compound  case  method  remark  ETS − E(gas-phase reactant) [eV]
CH3CH(CH3)OH* → CH3CH(CH3)O* + H* on Mo(110) already carrying 1.7 × 10¹⁴ C6H6/cm²  slab area 1.75 × 10⁻¹⁴ cm² per cell  r2SCAN+rVV10//rev-vdW-DF2  the same calculation in rev-vdW-DF2 missed its lab check on clean surfaces' barriers; any barrier to entering the layer is left out  -0.80
the reaction NH3* → NH2* + H* on Ru(0001) precovered with 1.9 Me-amd per nm²  1.59 nm² cell, Me-amd: N,N'-dimethylacetamidinate  rev-vdW-DF2  this method missed its lab check on clean surfaces' barriers; any barrier to entering the layer is left out  0.29
NH3* → NH2* + H* on Rh(111) already carrying 3.0 × 10¹⁴ PF3/cm²  slab area 1.01 × 10⁻¹⁴ cm² per cell  optB88-vdW//rev-vdW-DF2  the same calculation in rev-vdW-DF2 missed its lab check on clean surfaces' barriers; any barrier to entering the layer is left out  0.18